Calculated properties

fluorine diffusing through bulk copper by DFT (PBEsol) (remark: the same calculation in r2SCAN missed its lab check) => Em(F_Cu–V_Cu) 1.06 eV, migration barrier of interstitial F 0.21 eV